Calculated properties

When a Pb dopant on a Ge site (PbGe) in Ge<sub>4</sub>SeS<sub>3</sub> (space group P-1, no. 2) (an ordered alloy, on the 2i site with 3 S neighbours at a mean 2.44 Å) is calculated with DD-RSH-CAM, the distance from the Pb atom to its nearest neighbour, S (charge 0) is 2.75 Å and the displacement of the Pb atom from the lattice site (charge 0) is 0.24 Å.